crystal & case & theory & remark & Hf 4f7/2 core-level binding energy (CLBE, from the surface's pre-adsorption vacuum level, aligned to one measured peak) [eV] \\
\hline
amorphous HfO2 with 6.7 OH per nm² & surface Hf atom (bonded to 6 O, and to O of the adsorbate; 3.2 Å below the adsorbate-free surface's top heavy atom) beside reacted MeSO3H (split into CH3O3S (on Hf) and H (on O)), coverage 0.84 per nm² & PBEsol ΔSCF on r2SCAN+rVV10 geometries & its lab check passed, but had no case like this; one small patch, and a learned potential made the glass; its calibration, in a metal, may not carry over; other products may be lower; less sure for a transition metal in a compound & 20.50 \\